1. BN (F-43m), vacancy of B, charge -1, spin 1, about Cs symmetry, nucleus: B with 4 N at 1.49 to 1.58 Å, 3.06 Å from the atom with the most spin: DFT-HSE06 nuclear quadrupole coupling constant of ¹¹B -0.86 MHz, EFG asymmetry (Vxx − Vyy)/Vzz 0.06, integrated spin magnetization in the atom's Voronoi volume -0.007 electrons, integrated s spin density inside the atomic PAW sphere -0.003 electrons, l = 1 component of the spin population in the atom's PAW sphere -0.008 electrons